{"compound": "MoNi7", "space_group": "P-6m2", "system": "+0.5% biaxial strain in the (0001) plane", "method": "r2SCAN", "(0001) out-of-plane strain [%]": -0.364}